compound, symmetry, case, theory, remark, result
La2IrRhP2O2, P-4m2, "In substituting for Rh, 1 in 4", DFT (r2SCAN), doubtful, c-axis lattice parameter 8.526 Å
Y4Ga2N(0 0 1), "I4/mmm, No. 139", film 7.4 angstroms in thickness, DFT-PBEsol, -, electron work function 2.85 eV
Mn2HfWO8, Cmmm, -, LDA+U, not the ground state, largest atomic spin magnetic moment 3.813 μB
ZrTiPt2Si2, Pmc21, "Ni substituting for Pt (next to 2 Pt, 4 Si, 4 Ti and 2 Zr), 1 in 8", HISS, "doubtful: the average over energy may be far from the value at the Fermi level itself, and can even change the other way", electronic DOS in a window of about ±0.4 eV centered on the Fermi energy 0.158 states/eV per atom